Computed values

| Compound | System | Method | Remark | Coadsorption energy E_coads of both reactant molecules (negative = bound) [eV] | Reaction energy from separated reactants to separated products [eV] | Reaction energy from separated reactants to separated products at the most favorable site found [eV] | ΔE (separated reactants → adsorbed products) [eV] |
|---|---|---|---|---|---|---|---|
| α-cristobalite SiO₂(101) at a single-silanol coverage of 4.9 groups/nm² | etch step (*CH2)2(*O)SiF + HF(g) + H2O(g) → (*CH2)2SiF2 + *OH + H2O(g) (HF breaking the Si-O back bond, with H2O as the proton's relay; CH2 in place of two of the site's O neighbours), lateral cell size: 1.63 nm² | HSE06-D3(BJ)//r²SCAN+rVV10 | not checked against measurements | -1.32 | 0.04 | -0.04 | -0.59 |